Computed values

| Crystal | System | Method | Remark | ΔEB(O 1s) referenced to the average line position inside the a-HfO₂ layer without the defect [eV] |
|---|---|---|---|---|
| amorphous HfO2 on monolayer MoS2 | O atom (bonded to 4 Hf at 2.02 to 2.70 Å; 2.3 Å from the defect's centre; 4.7 Å into the amorphous HfO2 from the interface) at an O vacancy (charge 0; 5.1 Å into the amorphous HfO2 from the interface) in a stack | HSE06 ΔSCF on HSE06+D3(BJ) geometries | atoms' shifts narrowly missed their lab check; one small model of the interface | 0.35 |